Simulation summary

aqueous oxidation of the Ge-Si bond of Ge(OH)-Si at a corner of a ten-atom cage cut from silicon and capped with H, as on a (111) face, with Si elsewhere (a cluster model of SiGe) by H2O2, extra explicit H2O: 3, etchant: 1 mol/L, reaction type: multistep oxidation
functional: ωB97M-V/SMD//B3LYP-D4
remark: this method missed its lab check; the change with temperature is unreliable; ωB97M-V's barriers for Ge and SiGe are far above those from measured etch rates
largest free energy barrier at 80 °C measured from the reactants or any preceding minimum: 97.0 kJ/mol
log₁₀(k_TST/s⁻¹) per bond (80 °C, [etchant] = 1 M): -1.5

the aqueous oxidation of the Si-Si bond of Si(OH)3-SiF3 (a cluster model of silicon) by peracetic acid, 3 further explicit waters, etchant at 1 mol/L, multistep oxidation
functional: ωB97M-V/SMD//B3LYP-D4
remark: this method missed its lab check; the change with temperature is unreliable
largest free energy barrier at 80 °C measured from the reactants or any preceding minimum: 43.0 kJ/mol
log₁₀(k_TST/s⁻¹) per bond (80 °C, [etchant] = 1 M): 6.5